Calculated properties

Crystal & Space group & Functional & net magnetic moment μ [μB per atom] \\
\hline
Al$_2$LiN$_6$TaW$_2$ & No. 20 & r2SCAN & 0.0 \\
Sc2Ti2O5Se2 & I4/mmm & r2SCAN & 0.0 \\
NbO$_6$RbTe & No. 115 & r2SCAN+rVV10 & 0.0 \\
InNTi$_2$ & No. 166 & r2SCAN & 0.0 \\